Simulation summary

We ran r²SCAN on Ca1 Y5 [P-62m, hexagonal] and found that its theoretical energy band gap is 0.00 eV.